{"formula": "trigonal Na2C13(BH4)", "sg": "P3, #143", "xc": "r2SCAN+rVV10", "density [g/cm³]": 1.93, "energy above competing phases [meV/atom]": 19, "cohesive energy [eV/atom]": 6.02, "states at Fermi level [per eV per atom]": 0.06}